AlIr2TaLa [I-4m2] by r2SCAN meta-GGA => interband ε2 (0.5 eV) 59, interband ε2 (0.75 eV) 53, interband ε2 (1 eV) 31, interband ε2 (1.25 eV) 21, interband ε2 (1.5 eV) 18, interband ε2 (2 eV) 15